First-principles data

Within HSE06, the (110) surface plane of TiSnS4 (space group Imma) (10.2 Å thin film) is found to have a calculated band gap of 1.7 eV.